Compound, Symmetry, System, Theory, Ionization potential [eV]
monoclinic Mg₃MoN₄ (001) surface, C2/m, t_film = 12.1 Å, HISS, 5.18
orthorhombic Ca₂SnO₄ (calcium orthostannate), Pbam, "(100)-oriented surface, t_film = 8.6 Å", SG4, 5.38
zinc-blende BP, F-43m, "(110) surface, 9.6 Å film", PBEsol, 5.57
MgHN, Ama2, "(110) surface, 8.8 Å film", LAK, 4.88
tetragonal KNa₂VSe₄ (100) surface, I4̄2m, t_film = 7.5 Å, r2SCAN, 5.91
monoclinic TiMnS₄, P2/m, "2D form, number of layers: 1", r2SCAN, 5.91
tetragonal Rb₂AgAuH₆ (100) surface, I4/mmm, t_film = 5.8 Å, LDA, 5.11
orthorhombic cesium permanganate (001) surface, Pnma, t_film = 11.9 Å, HISS+SOC, 8.97